Mg5Rh6Al (Immm, no. 71); r²SCAN; R at λ = 450 nm 50 %; R at λ = 550 nm 54 %; R at λ = 633 nm 56 %; R at λ = 650 nm 55 %